KNa3F4 (Pm-3m)
functional: PET-OMAD-S (machine-learned potential)
K_0: 42 GPa